compound & space group & system & method & result \\
\hline
Zn5CdS4Se2 & #156 & -0.8% uniaxial strain parallel to [1-100] & DFT-PBE & directionally averaged hole effective mass (harmonic mean) 0.353 m_e; E_strain 0.354 meV atom⁻¹; tension-positive uniaxial stress -0.615 GPa \\
AlCuTi & #156 & - & EAM (force field) & elastic stiffness constant C44 28.69 GPa; Poisson's ratio (Voigt–Reuss–Hill average) 0.336; polycrystalline longitudinal sound velocity 5.230 km/s; transverse wave speed c_T in a polycrystalline solid 2.600 km/s; Debye temperature (elastic) 346.7 K \\
BC2O & #17 & fixed BC2N cell & DFT-PBE & nearest-neighbor distance averaged over all atoms 1.442 angstrom; mean distance between the oxygen site and the 4 closest atoms 1.663 angstrom \\
MoNi & #123 & - & SevenNet-0 (machine-learned potential) & cell volume per atom 13 Å3/atom \\